First-principles data

compound, symmetry, theory, result
(100) Sc6Ti21C26 surface, Fm-3m, DFT-PBEsol, E_surf 1.7 J/m2
TbB2C2, P4/mbm, DFT-r2SCAN, E_form -0.6 eV/atom
(100) CuZnSi3N5 surface, P2_1, DFT-r2SCAN, E_surf 1.7 J/m2
AlVMoO7, P-1, DFT-r2SCAN, modulus of elasticity in shear 33 GPa; modulus of elasticity in tension 90 GPa